With optB86b-vdW on r2SCAN geometries, we obtain for iridium in an interstitial position in RuSi (space group Pm3̄m) (remark: not checked against measurements; it pushes an atom of Ru off its site) an E_sol(Ir) vs. bulk Ir of 7.10 eV.
Calculations on V_O defect in the interface region of HfSiO₄ on Si(001) (2.7 Å into the amorphous HfSiO4 from interface 1, the upper (001) face of Si against HfSiO4, at a site bonded to 2 Hf + 1 Si, Fermi level at the VBM of Si, against O2 molecules) with HISS (remark: one site in one model; includes a wider rearrangement of the stack; not checked against measurements) yield a formation energy (q = +1) of 6.03 eV.
With DFT (PBEsol), we obtain for anatase TiO2 with 1 Zn for Ti and 1 interstitial Zn in 16 formula units (lowest arrangement found, stress-free, space group Pm, the ideal anatase cell's axes a ≤ b, single domain at 0 K and fixed strain) (remark: the same calculation in r2SCAN+rVV10 missed its lab check; functionals give different space groups; the cell is polar, so this may be a frozen ferroelectric's response) a relative permittivity εr in the a direction from the D–E chord between ±1 MV/cm of 91.1, an induced polarization along the a axis at 1 MV/cm for the stiffer field polarity of 6.45 μC cm⁻², an a-axis stored energy density U at 1 MV/cm for the stiffer polarity of 2.94 J/cm³, an induced polarization P_ind (1 MV/cm, E ∥ a, softer sense) of 9.50 μC cm⁻² and an a-axis stored energy density U at 1 MV/cm for the softer polarity of 2.98 J/cm³.
Calculations on an O vacancy holding one H in amorphous In-Sn oxide (In:Sn = 1:1) (site-averaged value) with HSE06 (relaxed in HSE06) (remark: a learned potential made the glass; not checked against measurements) yield a ΔE‡ of the lowest-barrier hop from H on metal to hydroxyl, defect charge +1 of 0.82 eV.